First-principles data

At the r²SCAN+rVV10 level, an ErSb (100) [Fm-3m]/RbH (100) [Fm-3m] junction, coincidence cell 2 (remark: this method failed a lab check: work of separation) shows a work of separation of 0.454 J/m².
According to r²SCAN+rVV10 with HSE06 band edges, GeSb2Te4 (0001) [R-3m] with a MgCl2 (0001) [P-3m1] overlayer has a valence offset (film less substrate) of -4.38 eV and a conduction offset (film less substrate) of 2.39 eV.
At the r²SCAN+rVV10 with HSE06 band edges level, R-3 ZnGeO3(0001) on R-3c Ga2O3(0001) shows a valence offset (film less substrate) of -0.370 eV and a conduction offset (film less substrate) of -0.542 eV.
According to r²SCAN+rVV10, the 1L-SnS/Ta (111) interface (remark: the sheet didn't stay whole) has a unrelaxed work of separation of 5.35 J/m², a spacing of 1.52 Å, a work function of the contact of 3.92 eV and a change of vacuum level on adding the sheet of 0.558 eV.
According to r²SCAN+rVV10, a Gd2Ti2O7 (110) [Fd-3m]/Sr2GeSe4 (010) [Ama2] junction has a work of separation of 0.908 J/m², a shortest distance across of 2.51 Å and an interface dipole of -0.264 eV.
At the r²SCAN+rVV10 with HSE06 band edges level, R-3c InBO3(10-14) on P41212 TeO2(100) shows a valence offset (film less substrate) of -0.802 eV and a conduction offset (film less substrate) of -0.168 eV.
According to r²SCAN+rVV10, Fm-3m Ag(111) on I4/mmm SrO2(001) has a shortest distance across of 2.18 Å and an interface dipole of -0.209 eV.
According to r²SCAN+rVV10 with HSE06 band edges, ZnAl2S4 (100) [Fd-3m] with a SrO2 (001) [I4/mmm] overlayer has a valence offset (film less substrate) of -0.475 eV and a conduction offset (film less substrate) of 0.817 eV.
According to r²SCAN+rVV10, a Ni2Si (001) [Pnma]/SrTiN2 (001) [P4/nmm] junction (remark: this method failed a lab check: work of separation) has a work of separation of 2.12 J/m².
At the r²SCAN+rVV10 level, a BaMg2As2 (10-11) [P-3m1]/Cu2CdSiTe4 (001) [I-42m] junction shows a work of separation of 0.696 J/m², a shortest distance across of 2.37 Å and an interface dipole of -0.868 eV.
According to r²SCAN with HSE06 band edges, the NiGe/GaP (001) interface (remark: this method failed a lab check: a barrier's change between two contacts on one III–V crystal; this method failed a lab check: a barrier's change between two nitrides or other such compounds on Si or Ge) has an electron barrier of 1.30 eV and a hole barrier of 0.932 eV.
According to r²SCAN+rVV10 with HSE06 band edges, Cu (111) [Fm-3m] on top of ScVO4 (101) [I41/amd] (remark: this method failed a lab check: a barrier's change between two metals on one substrate) has an electron barrier of 0.530 eV and a hole barrier of 3.61 eV.
According to r²SCAN+rVV10 with HSE06 band edges, Zr3GeO8 (001) [I-42m] with a NaF (100) [Fm-3m] overlayer has a valence offset (film less substrate) of -1.45 eV and a conduction offset (film less substrate) of 1.67 eV.
At the r²SCAN+rVV10 level, a Si3Ge (112) [P-4m2] [diamond structure (110)]/Bi2SiO5 (110) [Cmc21] junction shows a work of separation of 2.11 J/m², a shortest distance across of 1.65 Å and an interface dipole of 1.59 eV.
At the r²SCAN level, the NiGa/CdS (000-1) interface shows an interface energy of 0.856 J/m².
According to r²SCAN+rVV10 with HSE06 band edges, LaGaO3 (110) [Pnma] with a SnWO4 (010) [Pnna] overlayer has a valence offset (film less substrate) of 1.78 eV and a conduction offset (film less substrate) of -1.95 eV.
According to r²SCAN+rVV10 with HSE06 band edges, Co2MnGe (110) [Fm-3m] on top of Rb2Se (110) [Fm-3m] (remark: this method failed a lab check: a barrier's change between two metals on one substrate) has an electron barrier of 0.162 eV and a hole barrier of 2.47 eV.
At the HSE06 + SOC level, the Ge/Ge0.34375Si0.65625 heterojunction grown on Si0.3125Ge0.6875(001) shows an electron barrier from the first layer into the second of -0.421 eV, a hole barrier from the first layer into the second of 0.519 eV, a calculated first layer's gap of 0.699 eV and a calculated second layer's gap of 0.798 eV.
According to r²SCAN+rVV10, a Sb2AsS2 (20-1) [C2/m]/Sb2Te3 (0001) [R-3m] junction has a work of separation of 0.358 J/m², a shortest distance across of 3.45 Å and an interface dipole of 0.0181 eV.
At the r²SCAN+rVV10 level, an Ag (100) [Fm-3m]/LaSF (001) [P4/nmm] junction (remark: this method failed a lab check: work of separation) shows a work of separation of 0.887 J/m².
According to a dielectric-dependent hybrid + SOC, the Sr0.5Ba0.5TiO3/Ag0.5Na0.5TaO3 heterojunction grown on K0.5Ag0.5TaO3(001) (remark: this method failed a lab check: barrier for electrons) has an electron barrier from the first layer into the second of 0.345 eV.
At the r²SCAN+rVV10 level, a ScCl3 (0001) [R-3]/SnSe2 (0001) [P-3m1] junction shows a work of separation of 0.205 J/m², a shortest distance across of 3.78 Å and an interface dipole of -0.0383 eV.
According to r²SCAN+rVV10, a Ta3B2 (100) [P4/mbm]/SnTe (100) [Fm-3m] junction (remark: this method failed a lab check: work of separation) has a work of separation of 2.92 J/m².
At the r²SCAN+rVV10 with HSE06 band edges level, CaF2 (111) [Fm-3m] with a SrGd2O4 (001) [Pnma] overlayer (remark: 4f levels left out) shows a valence offset (film less substrate) of 2.98 eV and a conduction offset (film less substrate) of -1.43 eV.